Y2Pt3PdSn2 (space group P3m1), in the unit cell of Y2Pt3PdGa2 by N12 => calculated band gap E_g 0.00 eV
SrTiPb2O6 (space group F-43m) by revPBE0 => calculated band gap E_g 4.19 eV
ordered MnFe2Si0.5Ge0.5 (space group P4/mmm) by DFT (r2SCAN) (remark: doubtful: it relaxed to a cell whose proportions differ from the given one's by over 8%) => calculated band gap E_g 0.00 eV
thallium hexafluoroantimonate (space group R-3) by TM => calculated band gap E_g 3.76 eV